Computed values

According to LAK with a full core hole on r2SCAN geometries, an O atom (neighbours Ga at 1.93 Å (which has 4 O), In at 2.14 Å (4 O), Ga at 2.22 Å (5 O), In at 2.24 Å (5 O)) in amorphous In-Ga oxide (In:Ga = 3:1) (defect-free, quenched sample 7, 1 eV broadening, energy scale calibrated to ZnO's measured peak) (remark: such values missed their lab check; a learned potential made the glass) has an O K-edge onset energy (σ = 0.25 Mb) of 532.15 eV, a center of mass of the O K-edge XAS spectrum between 528 and 548 eV of 538.20 eV, an E$_{peak}$ (O K-edge XAS, peak 1 of 3) of 534.3 eV, an energy of the 2nd of 3 peaks in the O K-edge XANES of 536.8 eV and an energy position of peak 3 of 3 in the O K-edge absorption spectrum of 539.1 eV.
According to r2SCAN with a full core hole, an O atom (neighbours In at 2.10 Å (which has 5 O), In at 2.12 Å (6 O), In at 2.16 Å (6 O), In at 2.24 Å (6 O)) in amorphous In-Ga-Zn oxide (In:Ga:Zn = 4:1:1) (defect-free, quenched sample 2, 1 eV broadening, energy scale calibrated to ZnO's measured peak) (remark: such values missed their lab check; a learned potential made the glass) has an O K-edge onset energy (σ = 0.25 Mb) of 531.73 eV, a center of mass of the O K-edge XAS spectrum between 528 and 548 eV of 538.51 eV, an E$_{peak}$ (O K-edge XAS, peak 1 of 4) of 533.2 eV, an energy of the 2nd of 4 peaks in the O K-edge XANES of 536.7 eV, an energy position of peak 3 of 4 in the O K-edge absorption spectrum of 539.1 eV and an O K-edge NEXAFS peak position (4th of 4) of 546.7 eV.
At the r2SCAN with a full core hole level, a hydroxyl's O at interstitial H (charge +1) in amorphous In-Ga-Zn-O (In:Ga:Zn = 1:3:2) (remark: such values missed their lab check; a learned potential made the glass; some sites include a lasting rearrangement of the glass) shows a 35-site average of the O K-shell photoabsorption threshold E$_{th}$ (0.25 Mb crossing, 1 eV smearing, calibrated to the experimental ZnO peak position) of 533.67 eV, an O K-edge XANES onset energy (minimum across 35 sites, 0.25 Mb cross-section criterion, 1 eV broadening, energy scale aligned with the measured ZnO peak) of 532.75 eV, a max E$_{onset}$ of the O K edge (35 sites, σ$_{abs}$ = 0.25 Mb, broadening 1 eV, aligned to exp. ZnO peak) of 534.44 eV, a 1σ spread in the O K-edge onset energy across 35 sites of 0.41 eV, a mean O K-edge absorption onset over the 3 sites bonded to 2 Ga (cross-section threshold 0.25 Mb, 1 eV broadening, calibrated to the measured ZnO peak) of 534.10 eV and a ⟨E$_{onset}$⟩ of O K-edge XAS over the 5 sites bound to 1 Ga and 1 Zn (σ = 0.25 Mb, 1 eV smearing, energy scale set by the measured ZnO peak) of 533.85 eV.
According to r2SCAN with half a core hole, an O atom (neighbours Zn at 1.96 Å (which has 5 O), In at 2.09 Å (5 O), In at 2.14 Å (5 O), In at 2.40 Å (6 O)) in amorphous In-Ga-Zn oxide (In:Ga:Zn = 5:1:6) (defect-free, quenched sample 7, rearranged to a lower form, 1 eV broadening, energy scale calibrated to ZnO's measured peak) (remark: such values missed their lab check; a learned potential made the glass) has an O K-edge onset energy (σ = 0.25 Mb) of 531.05 eV, a center of mass of the O K-edge XAS spectrum between 528 and 548 eV of 538.70 eV, an E$_{peak}$ (O K-edge XAS, peak 1 of 6) of 532.8 eV, an energy of the 2nd of 6 peaks in the O K-edge XANES of 534.8 eV, an energy position of peak 3 of 6 in the O K-edge absorption spectrum of 538.1 eV and an O K-edge NEXAFS peak position (4th of 6) of 540.4 eV.